Simulation summary

We ran PBEsol on the (100) surface of Ti4CN [I-4m2] (4.2 Å film) and found that its surface formation energy is 2.05 J m-2.
When the HP3-S<sub>2</sub>Si (1 1 0) surface (film 9.5 angstroms in thickness) is calculated with TPSS (remark: doubtful: it includes the strain energy of another functional's geometry), the surface formation energy is 0.54 J m-2.
When orthorhombic Al<sub>2</sub>InN<sub>4</sub>Sc [Pmmm] is calculated with B3LYP (remark: doubtful: it includes the strain energy of another functional's geometry), the Sc<sub>3</sub>InN<sub>4</sub>–Al<sub>3</sub>InN<sub>4</sub> mixing energy (Pmmm endmembers as reference) is 131.0 meV atom⁻¹.
We ran PBEsol on the H-phase AlCTi<sub>2</sub> (11-20) surface (film 7.6 angstroms in thickness) and found that its vacuum work function is 3.23 eV.